First-principles data

formula & space group & system & functional & remark & initial-state Se 3d binding-energy shift from the perfect crystal (mean over 2 atoms 4.1 Å from the defect's centre) [eV] & initial-state W 4f binding-energy shift from the perfect crystal (mean over 2 atoms 4.2 Å from the defect's centre) [eV] \\
\hline
2H-WSe2 & P63/mmc, hexagonal & Nb_W-v_Se associate, 2H polytype, at the measured lattice, charge -1 & DFT-r2SCAN & such values missed their lab check, which had only other elements & -0.33 & -0.42 \\